First-principles data

PBEsol+D3 predicts that CuGaCl₄ (copper gallium chloride) in Cmmm (under 8 GPa) has a computed band gap Eg of 0.4 eV.